With r2SCAN, we obtain for tungsten monocarbide (space group P-6m2) (WC-type structure, in compression along [10-10], other stresses relaxed) a strain energy at 0.8% compressive strain of 1.4 meV/atom, a strain energy at 2% compressive strain of 8.6 meV/atom, a strain energy at 4% compressive strain of 35.5 meV/atom, a strain energy at 6% compressive strain of 82.3 meV/atom, a strain energy at 8% compressive strain of 151.4 meV/atom and a strain energy at 10% compressive strain of 243.6 meV/atom.
Calculations on strontium difluoride (space group Fm-3m) (fluorite-type structure, in shear on (001) along [100], other stresses relaxed) with r2SCAN yield an energy increase ΔE relative to the unsheared crystal at 21% shear strain of 73.8 meV/atom and an energy increase ΔE relative to the unsheared crystal at 24.5% shear strain of 100.4 meV/atom.
With r2SCAN, we obtain for magnesium aluminum oxide (space group Fd-3m) (spinel structure, in tension along [110], other stresses relaxed) (remark: past the first instability in r2SCAN) a deformation energy ΔE at 17.5% strain in tension of 161.4 meV/atom, a deformation energy ΔE at 20% strain in tension of 195.5 meV/atom, a deformation energy ΔE at 22.5% strain in tension of 231.4 meV/atom, a deformation energy ΔE at 25% strain in tension of 268.8 meV/atom, a deformation energy ΔE at 27.5% strain in tension of 307.4 meV/atom and a deformation energy ΔE at 30% strain in tension of 346.7 meV/atom.
Calculations on carborundum (space group F-43m) (in compression along [110], other stresses relaxed) with r2SCAN (remark: past the first instability in r2SCAN) yield a strain energy at 14% compressive strain of 411.9 meV/atom, a strain energy at 16% compressive strain of 557.9 meV/atom, a strain energy at 18% compressive strain of 727.9 meV/atom, a strain energy at 20% compressive strain of 916.8 meV/atom, a strain energy at 20.8% compressive strain of 998.9 meV/atom and a strain energy at 22% compressive strain of 1112.6 meV/atom.
Calculations on SnS2 (space group P-3m1) (1T polytype, in tension along [0001], other stresses relaxed) with r2SCAN+rVV10 yield a deformation energy ΔE at 1% strain in tension of 0.2 meV/atom, a deformation energy ΔE at 2.5% strain in tension of 1.0 meV/atom, a deformation energy ΔE at 5% strain in tension of 3.8 meV/atom, a deformation energy ΔE at 7.5% strain in tension of 7.5 meV/atom, a deformation energy ΔE at 8.8% strain in tension of 9.6 meV/atom and a deformation energy ΔE at 9.4% strain in tension of 10.7 meV/atom.
Calculations on copper dialuminide (space group I4/mcm) (C16 structure, in shear on (110) along [001], other stresses relaxed) with r2SCAN yield an energy increase ΔE relative to the unsheared crystal at 21% shear strain of 61.7 meV/atom and an energy increase ΔE relative to the unsheared crystal at 22.8% shear strain of 73.2 meV/atom.
With r2SCAN, we obtain for an ordered alloy with Sn substituting for 1 of 16 Ge atoms in germanium (space group Fd-3m) (neutral Ge15Sn cell of symmetry F-43m, in shear on (111) along [11-2], other stresses relaxed) an energy increase ΔE relative to the unsheared crystal at 21% shear strain of 107.4 meV/atom, an energy increase ΔE relative to the unsheared crystal at 24.5% shear strain of 136.9 meV/atom, an energy increase ΔE relative to the unsheared crystal at 28% shear strain of 167.0 meV/atom, an energy increase ΔE relative to the unsheared crystal at 31.5% shear strain of 196.8 meV/atom, an energy increase ΔE relative to the unsheared crystal at 35% shear strain of 227.2 meV/atom and an energy increase ΔE relative to the unsheared crystal at 38.5% shear strain of 256.3 meV/atom.
With r2SCAN, we obtain for BAs (space group F-43m) (in biaxial tension in (110), equal strains in the plane, free along its normal) an elastic strain energy per atom under a biaxial strain of 0.8% of 2.0 meV/atom, an elastic strain energy per atom under a biaxial strain of 2% of 12.1 meV/atom, an elastic strain energy per atom under a biaxial strain of 4% of 46.1 meV/atom, an elastic strain energy per atom under a biaxial strain of 6% of 99.1 meV/atom, an elastic strain energy per atom under a biaxial strain of 8% of 168.2 meV/atom and an elastic strain energy per atom under a biaxial strain of 10% of 250.4 meV/atom.